First-principles data

| Compound | Space group | Functional | Result |
|---|---|---|---|
| HgPd2Se3 | P-3m1 | r2SCAN+rVV10 | ρ 8.71 g/cc; formation energy ΔEcp relative to the most competing phases -27 meV per atom; energy of cohesion 3.33 eV/atom; total DOS at the Fermi energy 0.14 per eV per atom |
| GeNb3Te3 | P63/m | r2SCAN+rVV10 | ρ 7.12 g/cc; formation energy ΔEcp relative to the most competing phases 56 meV per atom; energy of cohesion 5.06 eV/atom; total DOS at the Fermi energy 0.46 per eV per atom |
| Ca3UN4 | Cmmm | r2SCAN+rVV10 | ρ 5.87 g/cc; formation energy ΔEcp relative to the most competing phases 24 meV per atom; energy of cohesion 5.52 eV/atom |
| ThRuGa2 | Cmcm | PBE | ρ 9.98 g/cc; formation energy ΔEcp relative to the most competing phases 17 meV per atom; energy of cohesion 5.13 eV/atom; total DOS at the Fermi energy 0.54 per eV per atom |
| CsCuO2 | Cmcm | r2SCAN+rVV10 | ρ 4.65 g/cc; formation energy ΔEcp relative to the most competing phases 11 meV per atom; energy of cohesion 3.81 eV/atom |
| ThSnI6 | P-31c | r2SCAN+rVV10 | ρ 5.32 g/cc; formation energy ΔEcp relative to the most competing phases 39 meV per atom; energy of cohesion 3.36 eV/atom |
| Mg3TiN3F | R3m | r²SCAN | ρ 3.81 g/cc; formation energy ΔEcp relative to the most competing phases 46 meV per atom; energy of cohesion 4.88 eV/atom |
| Cs2MgHgBr6 | Fm-3m | r²SCAN | ρ 4.85 g/cc; formation energy ΔEcp relative to the most competing phases 46 meV per atom; energy of cohesion 2.66 eV/atom |
| Bi2Ga4O9 | Pbam | r²SCAN | ρ 7.14 g/cc; formation energy ΔEcp relative to the most competing phases -21 meV per atom; energy of cohesion 4.61 eV/atom |
| GdHf3H8 | Pm-3m | r²SCAN | ρ 10.33 g/cc; formation energy ΔEcp relative to the most competing phases 22 meV per atom; energy of cohesion 4.05 eV/atom; total DOS at the Fermi energy 0.25 per eV per atom |
| MnFeAs | P-62m | r²SCAN | ρ 7.26 g/cc; formation energy ΔEcp relative to the most competing phases 91 meV per atom; energy of cohesion 3.79 eV/atom; total DOS at the Fermi energy 0.40 per eV per atom |
| PbGa2O4 | Ama2 | r²SCAN | ρ 6.43 g/cc; formation energy ΔEcp relative to the most competing phases 1 meV per atom; energy of cohesion 4.68 eV/atom |